Calculated properties

| compound | system | method | remark | result |
|---|---|---|---|---|
| Mo (110), bare | reaction [O]* + MoO2Cl2 → Cl* + [O]MoO2Cl* at a full inhibitor layer of acetic acid (bound by AcOH → C2H3O* + O* + ½ H2; 3.9 per nm²), 1.54 nm² surface unit cell | optB88-vdW//r2SCAN+rVV10 | not checked against measurements; what leaves is a radical | overall reaction energy, separated reactants to separated products 3.64 eV |
| bare TiN(100) | reaction Mo(CO)6 → Mo(CO)5* + CO* at a full inhibitor layer of trimethoxy(phenyl)silane (bound by SiPh(OMe)3 → SiC8H11O2* + CH3O*; 1.1 per nm²), 1.78 nm² cell | rev-vdW-DF2//r2SCAN+rVV10 | not checked against measurements | E(adsorbed products) − E(separated reactants) -1.42 eV |
| θ-TaN(0001) terminated by a full layer of NH at the next N sites | reaction N-H* + MoCl5 → N-MoCl4* + HCl, 0.89 nm² surface unit cell | rev-vdW-DF2//r2SCAN+rVV10 | not checked against measurements; its electronic state is in doubt | overall reaction energy, separated reactants to separated products -1.69 eV |
| Cu (111), bare | reaction C7H5O2* → C7H5O* + O* at a full inhibitor layer of benzoic acid (bound by PhCOOH → C7H5O2* + ½ H2; 5.4 per nm²), 1.48 nm² surface unit cell | rev-vdW-DF2//r2SCAN+rVV10 | r2SCAN+rVV10 missed its lab check on layers' densities and losses; other bonds change too; the products may lie far above their lowest places | reaction energy with products adsorbed 2.09 eV |
| amorphous SiO2 film surface with an areal OH density of 4.1/nm² | reaction O-[C10H23Si]* + Hf(NMe2)4 → O-Hf(NMe2)3* + [C10H23Si]NMe2 (Hf(NMe2)4 = tetrakis(dimethylamido)hafnium) at a full inhibitor layer of (dimethylamino)dimethyl(octyl)silane (bound by SiMe2(nOct)(NMe2) + H* → SiC10H23* + C2H7N; 2.8 per nm²), less one molecule per cell,, 1.45 nm² surface unit cell | rev-vdW-DF2//r2SCAN+rVV10 | not checked against measurements; one patch of a glass that a learned potential made; other bonds change too; the reference layer relaxed to a lower form; the slab has a lower form | E(adsorbed products) − E(separated reactants) -0.09 eV |
| amorphous HfO2 film surface with an areal OH density of 6.7/nm² | reaction HfCl4 → HfCl3* + Cl* at a full inhibitor layer of imidazole (bound by imidazole + OH* → C3H3N2* + H2O; 3.3 per nm²), 1.19 nm² surface unit cell | rev-vdW-DF2//r2SCAN+rVV10 | not checked against measurements; one patch of a glass that a learned potential made | E(adsorbed products) − E(separated reactants) -1.47 eV |
| OH-passivated 4H-SiC(0001) (one Si–OH bond per topmost Si) | reaction Mo(PhEt)2 → Mo(PhEt)* + PhEt (Mo(PhEt)2 = bis(ethylbenzene)molybdenum), 0.98 nm² surface unit cell | HSE06-D3(BJ)//r2SCAN+rVV10 | not checked against measurements; its electronic state is in doubt; on the hexagonally stacked one of this polytype's two terraces | overall reaction energy, separated reactants to separated products 1.03 eV |
| Si(100)-(2×1), with one NH2 and one H on each dimer, and every NH2 on the same side of the row | reaction Si-H* + RuO4 → Si-(RuO4·H)*, 1.18 nm² cell | HSE06-D3(BJ)//r2SCAN+rVV10 | not checked against measurements | ΔEr for forming the adsorbed products from the non-interacting reactants, with the surface annealed -4.86 eV |
| Si0.5Ge0.5(100) with OH on each dimer's Si and H on its Ge, on alternate sides of the row | reaction Ge-H* + Ru(EtCp)2 → Ge-Ru(EtCp)* + EtCpH (Ru(EtCp)2 = bis(ethylcyclopentadienyl)ruthenium) at a full inhibitor layer of (dimethylamino)trimethylsilane (bound by SiMe3(NMe2) + H* → SiC3H9* + C2H7N; 3.3 per nm²), less one molecule per cell,, 1.22 nm² surface unit cell | rev-vdW-DF2//r2SCAN+rVV10 | not checked against measurements; one random arrangement of the alloy | E(adsorbed products) − E(separated reactants) 1.26 eV |
| bare W(110) | reaction CH3S* + H2 → MeSH + H* at a full inhibitor layer of methanethiol (bound by MeSH → CH3S* + ½ H2; 8.1 per nm²), 1.48 nm² cell | r2SCAN+rVV10 | this method missed its lab check on layers' densities and losses | E(adsorbed products) − E(separated reactants) 0.50 eV; overall reaction energy, separated reactants to separated products 0.77 eV; energy of desorption of the volatile product 0.27 eV |
| amorphous Si3N4 with 4.3 NH2 and 4.3 NH per nm², carrying the product of N-H* + MoCp2H2 → N-MoH2(C5H5)* + CpH | reaction MoH2(C5H5)* + H2 → MoH3* + CpH, 1.16 nm² cell | HSE06-D3(BJ)//r2SCAN+rVV10 | not checked against measurements; its edge-sharing tetrahedra may be unusually reactive; one patch of a glass that a learned potential made; the slab has a lower form | E(adsorbed products) − E(separated reactants) 0.46 eV; overall reaction energy, separated reactants to separated products 2.75 eV; reaction energy including product desorption, relative to the separated reactants, with the surface annealed 2.04 eV; energy of desorption of the volatile product 2.28 eV |
| bare Ir(111) | reaction MoO2Cl2 → MoO2Cl* + Cl* at a full inhibitor layer of butanethiol (bound by BuSH → C4H9S* + ½ H2; 5.7 per nm²), less one molecule per cell,, 1.59 nm² cell | rev-vdW-DF2//r2SCAN+rVV10 | not checked against measurements | E(adsorbed products) − E(separated reactants) -1.50 eV |
| amorphous Al2O3 film surface with an areal OH density of 7.2/nm² | reaction GaCl3 → GaCl2* + Cl* at a full inhibitor layer of aniline (bound by aniline + OH* → C6H6N* + H2O; 4.5 per nm²), 1.11 nm² surface unit cell | optB88-vdW//r2SCAN+rVV10 | not checked against measurements; in the adsorbed product the ligand only bridges to the surface; one patch of a glass that a learned potential made; the slab has a lower form | E(adsorbed products) − E(separated reactants) 0.04 eV |
| hexagonal La2O3(0001) surface with a hydroxyl density of 10.0 OH/nm² | reaction [C4H9S]* + MoO2Cl2 → Cl* + [C4H9S]MoO2Cl at a full inhibitor layer of butanethiol (bound by BuSH + OH* → C4H9S* + H2O; 5.8 per nm²), 1.20 nm² surface unit cell | r2SCAN+rVV10 | not checked against measurements; in the adsorbed product the ligand only bridges to the surface; other bonds change too; the slab has a lower form; the surface has many forms, and lower ones may exist | E(adsorbed products) − E(separated reactants) 0.45 eV |
| Ru (0001), bare | reaction Ru(acac)2(CO)2 → Ru(acac)2(CO)* + CO* (Ru(acac)2(CO)2 = bis(acetylacetonato)dicarbonylruthenium) at a full inhibitor layer of acetic acid (bound by AcOH → C2H3O2* + ½ H2; 7.6 per nm²), less one molecule per cell,, 1.57 nm² surface unit cell | rev-vdW-DF2//r2SCAN+rVV10 | not checked against measurements; the inhibitors move aside, over an unknown barrier | E(adsorbed products) − E(separated reactants) 1.19 eV |
| amorphous MoO3 with 4.1 OH per nm² (a model of molybdenum's native oxide) | reaction C6H11* + H2O → C6H12O + H* at a full inhibitor layer of 3-hexyne (bound by hexyne + H* → C6H11*; 2.7 per nm²), 1.46 nm² cell | HSE06-D3(BJ)//r2SCAN+rVV10 | r2SCAN+rVV10 missed its lab check on layers' densities and losses; one patch of a glass that a learned potential made | overall reaction energy, separated reactants to separated products 0.57 eV |